First-principles data

At the r2SCAN+U level, a (001)-oriented surface of CaFe4O6 in Cmcm (terminated by a half-occupied layer of O, with Fe beneath) shows an outward relaxation of surface O atoms relative to the slab center of -0.21 angstrom. According to r2SCAN+rVV10, the (010) surface of YPSe3S in P-1 (ending in half a plane of S over Y) has an outward relaxation of surface S atoms relative to the slab center of -0.31 angstrom. At the r2SCAN meta-GGA level, a (10-10)-oriented surface of 4H-silicon carbide in P6_3mc (SiC-terminated, with Si2C2 beneath) shows an outward relaxation of surface Si atoms relative to the slab center of -0.18 angstrom and an outward relaxation of surface C atoms relative to the slab center of -0.13 angstrom. At the r2SCAN+rVV10 level, the (001) surface of KC6O3NH2Cl2 in P-1 (ending in Cl over H) shows an outward relaxation of surface Cl atoms relative to the slab center of 0.00 angstrom.